tantalum vanadium carbide TaVC [P3m1] by r2SCAN -> modulus of rigidity (G) 126 GPa, Young's modulus E 323 GPa
titanium tin selenide Ti4SnSe8 [P-3m1] by r²SCAN+rVV10 -> theoretical density 4.94 g/cm^3, energy above the lowest-energy combination of other phases 44 meV/atom, energy of cohesion 4.61 eV per atom, D(EF) 0.50 per eV per atom
barium hexaboride(100) surface [Pm-3m] by r2SCAN -> surface energy σ 2.45 J/m2
iron aluminate [I41/amd] by r²SCAN+U -> theoretical density 4.26 g/cm^3, energy above the lowest-energy combination of other phases -7 meV/atom; vs lab value: FeAl2O4 (spinel (hercynite), Fd-3m): density = 4.2 g/cm³
Y-Ru-Cd compound Y4RuCd [F-43m] by r2SCAN -> net magnetic moment μ 0.00 Bohr magnetons per atom
Ca2Pt7InP3 [I-4m2] by r2SCAN -> net magnetic moment μ 0.00 Bohr magnetons per atom
Ti-Ga-Al compound Ti5Ga3Al [P63/mcm], (10-10) slab by r2SCAN -> surface energy σ 1.70 J/m2
CsTlO [C2/m] by HSE06 -> computed minimum direct energy gap 2.58 eV, computed fundamental gap including spin–orbit effects 2.17 eV